Simulation summary

1. Ac₂NHTe (I-4m2): DFT (r2SCAN) number of electrons in occupied 6d states per Ac atom 1.7, normalized first moment of the occupied Ac 6d projected density of states about the VBM -2.54 eV, number of electrons in occupied 5f states per Ac atom 0.4, normalized first moment of the occupied Ac 5f projected density of states about the VBM -2.30 eV, number of electrons in occupied 2p states per N atom 3.8, normalized first moment of the occupied N 2p projected density of states about the VBM -1.17 eV
2. Pd₄Y (Imma): DFT (r2SCAN) CIELAB lightness 78, CIE 1976 a* coordinate 1, CIELAB b* 1, CIE 1976 a,b chroma 1
3. ZnSc₂Se (Cmcm): DFT (r2SCAN) number of electrons in occupied 3d states per Sc atom 2.0, Sc 3d-band center vs. EF (occupied states) -2.06 eV, number of electrons in occupied 3d states per Zn atom 9.9, Zn 3d-band center vs. EF (occupied states) -7.25 eV, number of electrons in occupied 4p states per Se atom 4.8, Se 4p-band center vs. EF (occupied states) -4.90 eV
4. V₂NbGe₆ (C222): DFT (r2SCAN) calculated bandgap energy 0.00 eV